Simulation summary

| compound | symmetry | method | result |
|---|---|---|---|
| MgScPdSn | F-43m | DFT (PBEsol) | electronic density of states near the Fermi level (within about 0.2 eV) 0.404 states/eV per atom; VRH shear modulus G 19.11 GPa; E_VRH 53.49 GPa; single-crystal elastic constant C11 94.09 GPa; single-crystal elastic constant C12 86.28 GPa; single-crystal elastic constant C44 46.63 GPa |
| Hf2CuAl | Pmmm | BEEF-vdW | electronic density of states near the Fermi level (within about 0.2 eV) 0.841 states/eV per atom; Fermi-surface average of v_F 3.539 10⁵ m/s |